Computed values

[r2SCAN+rVV10] Ba(SCN)Cl·H2O [Pnma, no. 62]: rms displacement along one axis at 0 K (Cl) = 0.061 Å
[r²SCAN] Bi(SeO3)Cl [Pnma, no. 62], at 300 K: frequency below which heat is carried in 100 nm grains (50%) = 41 cm-1, frequency below which heat is carried in 100 nm grains (90%) = 280 cm-1
[r2SCAN+U] CaV4O9 [P4/n, no. 85], at 300 K: lattice thermal conductivity = 8.4 W/(m K), isotopically pure lattice thermal conductivity = 8.4 W/(m K), lattice thermal conductivity in 100 nm grains = 5.4 W/(m K), lattice thermal diffusivity = 3.4 mm²/s, isochoric heat capacity = 2.45 MJ/(m³ K), heat capacity weighted anharmonic linewidth percent of frequency = 1.1
[r²SCAN] orthorhombic Nd2TiO5: isochoric specific heat at 298 K = 0.377 J/(g K)
[r2SCAN+U and HSE06] trinickel tellurate [R3, no. 146]: elastic constant (C11) = 313 GPa, elastic constant (C12) = 138 GPa, elastic constant (C13) = 118 GPa, elastic constant (C33) = 275 GPa, elastic constant (C44) = 85.5 GPa, elastic constant (C14) = 3.9 GPa
[r2SCAN+U] SnGeVO6 [P4_2nm, no. 102], at 600 K: lattice thermal conductivity = 7.5 W/(m K), isotopically pure lattice thermal conductivity = 7.6 W/(m K), lattice thermal conductivity in 100 nm grains = 5.7 W/(m K), lattice thermal diffusivity = 2.1 mm²/s, isochoric heat capacity = 3.63 MJ/(m³ K), heat capacity weighted anharmonic linewidth percent of frequency = 3.1
[HSE06 + SOC] AgInTeSe [I212121], electrons: Seebeck coefficient at 900 K (doping 1e+18 per cm³) = -341 μV/K, Seebeck coefficient at 900 K (doping 1e+19 per cm³) = -168 μV/K, Seebeck coefficient at 900 K (doping 1e+20 per cm³) = -63 μV/K
[r²SCAN] Cu2CdSiTeS3 [Cm, no. 8]: mean static permittivity = 10.6, mean polar phonon = 28 meV, mean phonon = 25 meV